Calculated properties

Task: estimate the ωB97X-D3(BJ) result for the TS of the oxidative addition RuCl₂(CO)₂(g) + HI(g) → RuHCl₂I(CO)₂(g) (step 1 of 2 on the singlet surface).
Answer: d(I–H) for the bond broken by the reaction 1.64 Å, Mayer bond order of the reaction's scissile I–H bond 0.84, Ru–I separation for the bond created by the reaction 2.78 Å, Mayer bond index of the Ru-I bond that the reaction creates 0.57, Ru–H separation for the bond created by the reaction 2.25 Å and Mayer bond index of the Ru-H bond that the reaction creates 0.12

Q: What does r²SCAN+rVV10//rev-vdW-DF2 give for HCl* on Al/Ir-terminated IrAl(110) precovered with 7.8 Cl*/nm² (supercell area of 1.02 nm²) (remark: the same calculation in rev-vdW-DF2 missed its lab check on clean surfaces)?
A: The E_ad (negative = bound) is -0.17 eV and the weakening of adsorption relative to the clean surface (positive if weaker) is 0.11 eV.